{"formula": "NiGe (nickel monogermanide)", "sg": "Pmmn", "xc": "DFT-LDA", "D(E) averaged from about 0.2 eV below to about 0.2 eV above EF [states/eV per atom]": 0.320, "mean carrier speed at the Fermi energy [10⁵ m/s]": 5.020}
{"formula": "WCo5", "sg": "P-62m", "case": "on the lattice of CuCo5", "xc": "r²SCAN", "D(E) averaged from about 0.2 eV below to about 0.2 eV above EF [states/eV per atom]": 0.959, "near-EF spin polarization [%]": -32.85, "largest on-site spin moment [μB]": 1.444}